First-principles data

Task: estimate the ωB97M-V//ωB97X-D3(BJ) result for gaseous GaMePh (name: methyl(phenyl)gallium) (remark: not checked against measurements).
Answer: vertical IP 6.96 eV, adiabatic ionization energy 5.80 eV, vertical electron affinity 0.79 eV, adiabatic EA 1.29 eV and anion VDE 1.65 eV

Task: estimate the PBE0-D3(BJ)//ωB97X-D3(BJ) result for gaseous SiH3(OtBu) (name: (tert-butoxy)silane) (remark: not checked against measurements).
Answer: vertical IP 9.82 eV and adiabatic ionization energy 9.30 eV

Task: estimate the ωB97M-V//ωB97X-D3(BJ) result for gaseous IrH (name: iridium monohydride) (remark: not checked against measurements).
Answer: vertical IP 8.81 eV and adiabatic ionization energy 8.81 eV

Q: What does ωB97M-V//ωB97X-D3(BJ) give for gaseous Re(NMe2) (name: (dimethylamido)rhenium) (remark: not checked against measurements)?
A: The vertical IP is 6.98 eV, the vertical electron affinity is 0.40 eV and the adiabatic EA is 0.64 eV.

Task: estimate the PBE0-D3(BJ)//ωB97X-D3(BJ) result for gaseous MoMeF (name: fluoro(methyl)molybdenum) (remark: not checked against measurements).
Answer: vertical IP 8.16 eV, adiabatic ionization energy 8.03 eV and vertical electron affinity 0.52 eV

Task: estimate the PBE0-D3(BJ)//ωB97X-D3(BJ) result for gaseous NbOCl (name: chlorooxoniobium) (remark: not checked against measurements).
Answer: vertical IP 8.08 eV, adiabatic ionization energy 7.93 eV, vertical electron affinity 1.49 eV, adiabatic EA 1.68 eV and anion VDE 1.86 eV

Q: What does CCSD(T)//ωB97X-D3(BJ) give for gaseous Rh(OH) (name: hydroxorhodium) (remark: not checked against measurements)?
A: The vertical IP is 8.41 eV.

Q: What does PBE0-D3(BJ)//ωB97X-D3(BJ) give for gaseous Y(OH) (name: hydroxoyttrium) (remark: not checked against measurements)?
A: The vertical IP is 6.04 eV and the adiabatic ionization energy is 5.99 eV.

Task: estimate the CCSD(T)//ωB97X-D3(BJ) result for gaseous AsH2(NHtBu) (name: (tert-butylamino)arsine) (remark: not checked against measurements).
Answer: vertical IP 8.80 eV

Q: What does CCSD(T)//ωB97X-D3(BJ) give for gaseous SrS (name: strontium monosulfide) (remark: not checked against measurements)?
A: The vertical IP is 6.63 eV, the adiabatic ionization energy is 6.38 eV, the vertical electron affinity is 1.10 eV, the adiabatic EA is 1.21 eV and the anion VDE is 1.21 eV.

Q: What does r²SCAN-D4//ωB97X-D3(BJ) give for gaseous Ti(OtBu)3 (name: tris(tert-butoxo)titanium) (remark: not checked against measurements)?
A: The vertical IP is 6.24 eV, the adiabatic ionization energy is 5.96 eV, the vertical electron affinity is 0.00 eV, the adiabatic EA is 0.06 eV and the anion VDE is 0.17 eV.

Q: What does r²SCAN-D4//ωB97X-D3(BJ) give for gaseous Si(NMe2)2(OEt) (name: bis(dimethylamido)(ethoxo)silicon) (remark: not checked against measurements)?
A: The vertical IP is 6.68 eV, the adiabatic ionization energy is 5.34 eV, the vertical electron affinity is 0.17 eV, the adiabatic EA is 1.00 eV and the anion VDE is 1.59 eV.

Task: estimate the r²SCAN-D4//ωB97X-D3(BJ) result for gaseous HfF (name: hafnium monofluoride) (remark: not checked against measurements).
Answer: vertical IP 7.11 eV, adiabatic ionization energy 7.02 eV and vertical electron affinity 0.36 eV

Task: estimate the CCSD(T)//ωB97X-D3(BJ) result for gaseous ClO3 (name: chlorine trioxide) (remark: not checked against measurements).
Answer: vertical IP 11.87 eV, adiabatic ionization energy 10.90 eV, vertical electron affinity 3.41 eV and anion VDE 4.54 eV

Q: What does r²SCAN-D4//ωB97X-D3(BJ) give for gaseous SiMe2(CF3) (name: dimethyl(trifluoromethyl)silicon) (remark: not checked against measurements)?
A: The vertical IP is 8.37 eV, the adiabatic ionization energy is 7.33 eV, the vertical electron affinity is 0.83 eV and the anion VDE is 2.11 eV.

Q: What does B2GP-PLYP-D3(BJ)//ωB97X-D3(BJ) give for gaseous AlCl2(NMe3) (name: dichloro(trimethylamine)aluminium) (remark: not checked against measurements)?
A: The vertical IP is 6.96 eV, the adiabatic ionization energy is 5.74 eV, the vertical electron affinity is 0.41 eV, the adiabatic EA is 1.16 eV and the anion VDE is 2.18 eV.